| Crystal | System | Theory | Outer atoms move out from slab middle (O) [Å] |
|---|---|---|---|
| zinc metagermanate ilmenite | (101̄1) surface plane, terminated by O over Ge | r²SCAN | 0.19 |